Calculated properties

Calculations on the boron dopant replacing silicon at site 2 of atomic plane 3 (coordinated by 4 Si) at the interface between silicon and amorphous Ti$_{0.50}$Si$_{0.50}$, sample 26 with HSE06 (VASP, unrelaxed, k points: 2) yield a segregation energy E$_{seg}$ from the bulk of -1.23 eV and an electron SBH shift of 0.384 eV.